Calculated properties

Q: What does r2SCAN+rVV10 give for the reaction As-Se + HCl → As-Cl + H-Se of one molecule with one As-Se bond in As2Se3 glass (at one 2.4 Å bond picked as typical, with the attacked As bonded to 3 Se, and the leaving Se to 1 Se and 1 As at an angle of 97° to the bond, in the product) (remark: a learned potential made the glass)?
A: The distance of the departing selenium atom from the attacked arsenic atom is 3.12 angstrom, the distance between the attacked As and the Cl of the molecule is 2.25 angstrom, the distance between the Cl of the molecule and the transferred H is 3.21 angstrom and the distance d(Se–H) between the leaving and transferred atoms is 1.48 angstrom.